Simulation summary

At the B2GP-PLYP-D3(BJ)//ωB97X-D3(BJ) level, the gas-phase dissociation SbH2(NCO) → SbH(NCO) + H (remark: not checked against measurements) shows a bond dissociation energy at 0 K of 2.61 eV. At the r2SCAN+rVV10 level, tetrakis(tert-butoxo)hafnium adsorbed on a full inhibitor layer of butanethiol (bound by BuSH → C4H9S* + ½ H2; 6.1 per nm²) on bare Cu(111) (1.48 nm² cell) (remark: not checked against measurements) shows a molecular adsorption energy (negative if bound) of -0.57 eV. At the r²SCAN level, an O atom (bonded to 1 In and 2 Ga; 3.04 Å from the defect) at an O vacancy (charge +2; the missing O was bonded to 1 In and 2 Ga; nearest metals Ga at 2.6 Å, In at 2.7 Å, Ga at 3.1 Å, Ga at 3.3 Å and Zn at 3.4 Å) in amorphous multicomponent oxide with In, Ga and Zn cations in a mole ratio of 1:4:1 (remark: such values missed their lab check; a learned potential made the glass; includes a lasting rearrangement of the glass) shows a ¹⁷O NMR quadrupolar coupling parameter C_Q of 3.40 MHz and an electric field gradient asymmetry parameter of 0.88. At the HSE06 ΔSCF on r2SCAN+rVV10 geometries level, a C atom (bonded to H and 2 C; one of 6 alike) of intact adsorbed MgCp2 on bare amorphous InGaZnO4 (coverage 0.86 per nm²) (remark: its lab check passed, but had no case like this; one small patch, and a learned potential made the glass; partly dissociated, with a bond stretched by over 18%; at best metastable, as a reacted form is lower) shows an E_B(C 1s) (adsorbate-free surface E_vac = 0, calibrated to one experimental line) of 289.60 eV. According to ωB97X-D3(BJ), gaseous GeOCl2⁻ (doublet, anion of: dichlorooxogermanium) has a Hirshfeld charge q(Ge) of 0.19 e, a Hirshfeld charge q(O) of -0.54 e, a Hirshfeld charge per Cl atom of -0.32 e, a Hirshfeld atomic spin population of germanium of 0.48, a Hirshfeld atomic spin population of oxygen of 0.28 and a Hirshfeld spin population per Cl atom of 0.12. According to r2SCAN-D4//ωB97X-D3(BJ), the gas-phase reaction Mo(cyclo[CH2CHCHCHCHCHCH])(CO)2 + C6H5OH → MoH(cyclo[CH2CHCHCHCHCHCH])(OC6H5)(CO)2 (second reactant: a molecular model of a phenolic hydroxyl; surface modeled: an oxidised carbon mask, or a resist) (remark: not checked against measurements; a species has a lower, rearranged form) has a Δ_rH(298 K) of -63.0 kJ mol⁻¹. At the ωB97M-V//r2SCAN+rVV10 level, the reaction O-H* + HfCp2Cl2 → O-Hf(C5H5)2Cl* + HCl (HfCp2Cl2 = dichlorobis(cyclopentadienyl)hafnium) at a full inhibitor layer of acetic acid (bound by AcOH + OH* → C2H3O2* + H2O; 3.4 per nm²) on amorphous SiO2 surface bearing 4.1 OH groups per nm² (1.45 nm² cell) (remark: not checked against measurements; a spectator ligand has slipped on or left its metal; an unconfirmed saddle; one patch of a glass that a learned potential made; the slab has a lower form) shows an apparent activation energy relative to the separated reactants of 1.74 eV, a ΔE‡ (from the adsorbed state) of 2.79 eV and an E_TS(inhibited) − E_TS(uninhibited), each at its best site of 2.17 eV. According to optB88-vdW//rev-vdW-DF2, H adatom on Ru(0001) already carrying 7.5 CO species/nm² (1.59 nm² cell) (remark: the same calculation in rev-vdW-DF2 missed its lab check on clean surfaces; the clean surface's cell may differ in width) has a shift in adsorption energy vs. the clean surface (positive if weaker) of 0.11 eV. At the ωB97M-V//ωB97X-D3(BJ) level, the gas-phase dissociation In(SH) → In + SH (remark: not checked against measurements) shows a bond dissociation energy at 0 K of 3.19 eV. According to r2SCAN on r2SCAN+rVV10 geometries, F in place of N at the 180° domain wall on (10-10) in wurtzite GaN (the zigzag inversion boundary IDB*, charge +2, one defect per 99 Å² of wall, wall moving held flat) (remark: not checked against measurements) has an energy barrier for moving the defect-free domain wall over the same wall area of 3.418 eV. According to RPBE//r2SCAN+rVV10, the removal of one surface atom as HfF4(g) on a-HfO2 surface prepared with 6.7 OH per nm² and then dosed to an uptake of 6.7 HF per nm² (1.20 nm² cell) (remark: not checked against measurements; a rebuilt layer, which a real surface needn't reach; an upper bound; one patch of a glass that a learned potential made) has an energy required for removal at the least strongly held site found, any ligands being taken from the surface of 3.04 eV. According to ωB97X-D3(BJ), gaseous MoCl(CO)5⁺ (triplet, cation of: pentacarbonylchloromolybdenum) has a Mo–Cl interatomic distance of 2.280 Å, a shortest distance from the central molybdenum atom to a ligand carbon atom of 2.136 Å, a longest Mo(center)–C(ligand) distance of 2.189 Å, a minimum C-Mo-C angle of 90 °, a widest angle at molybdenum between two Mo–C bonds of 179 ° and a min ∠C-Mo-Cl of 89 °.